According to r²SCAN, Hf₃NZr (space group Pm3̄m) has a density of states within about 0.2 eV of the Fermi level of 0.830 states/eV per atom, a shear modulus (Hill average) of 80.80 GPa, a Young's modulus (Hill average) of 205.5 GPa, an elastic constant C11 of 227.5 GPa, an elastic constant C12 of 111.1 GPa and an elastic constant C44 of 100.6 GPa.
At the r²SCAN level, FS₂Ta (space group Imma) shows a volume of 23.1 Å³ per atom.
At the r²SCAN level, LiRhSbY (space group F4̄3m) shows a density of 7.332 g/cm³, a mean distance to the nearest neighbour of 2.867 Å, a lattice constant a of 6.622 Å and a mean distance from the Y site to its 8 nearest neighbours of 2.867 Å.
According to PBEsol, AlF₆Sc (space group R3̄) (remark: doubtful) has a hole mass (harmonic mean over directions) of 2.985 m_e.
At the HSE06 level, Cd₄SSeTe₂ (space group R3m) shows a calculated smallest direct gap of 0.905 eV.
At the r2SCAN+SOC level, ordered ZnS₀.₄Se₀.₆ (space group R3̄m) shows a density of states within about 0.2 eV of the Fermi level of 0.161 states/eV per atom.
At the r²SCAN level, Ruddlesden-Popper Ba₂O₄Sn shows a mean lattice thermal conductivity at 300 K of 5.806 W/(m K), a lattice thermal conductivity across the c axis at 300 K of 6.400 W/(m K), a lattice thermal conductivity along the c axis at 300 K of 4.619 W/(m K) and a mean lattice thermal conductivity at 300 K with a single isotope of each element of 5.837 W/(m K).
According to HSE06, O₄WY (space group Cmmm) (biaxially strained by -3% in the (001) plane, cell otherwise fixed) has a density of states within about 0.2 eV of the Fermi level of 0.341 states/eV per atom, an energy relative to the unstrained cell of 31.62 meV/atom and a mean in-plane stress, positive in tension of -13.71 GPa.
At the BEEF-vdW level, LuNbSe₄ (space group P2/c) shows a mean electron effective mass of 1.18 electron masses.
According to HSE06, Cs₃CuF₆ (space group P1̄) has a lattice constant a of 6.550 Å, a lattice constant b of 6.563 Å, a lattice constant c of 6.701 Å, a density of 4.579 g/cm³, a mean distance to the nearest neighbour of 2.232 Å and a shortest distance from Cs to its first shell of neighbours of 2.857 Å.
According to BEEF-vdW, CLu₂Zn (space group P6₃/mmc) has a density of states within about 0.2 eV of the Fermi level of 0.984 states/eV per atom.
According to HSE06, IrPt₃Si₈ (space group Pm3̄m) has a volume of 15.6 Å³ per atom.